Simulation summary

monoclinic ZrO2 (P21/c), Ga on Zr's site next to a vacancy of O, charge 0, spin 1/2, on the O site with 3 Zr at a mean 2.09 Å, about C1 symmetry, nucleus: Zr with 6 O at 2.04 to 2.28 Å, 3.48 Å from the atom with the most spin
functional: PBEsol on HSE06 geometries
remark: not checked against measurements; this charge is never the stable one
quadrupole interaction constant eQV_zz/h for zirconium-91: -53.1 MHz

HZO (HfZrO₄) (Pc), complex formed by aluminum incorporated on the hafnium sublattice and lanthanum incorporated on the zirconium sublattice (Al(Hf)–La(Zr)), polar orthorhombic phase, Hf and Zr in alternate (001) planes, charge -1, spin 1/2, about C1 symmetry, nucleus: Zr with 7 O at 2.06 to 2.28 Å, 2.14 Å from the atom with the most spin
functional: r2SCAN on HSE06 geometries
remark: this charge is never the stable one
quadrupole interaction constant eQV_zz/h for zirconium-91: 30.0 MHz
net spin within the atom's Voronoi cell: -0.017 electrons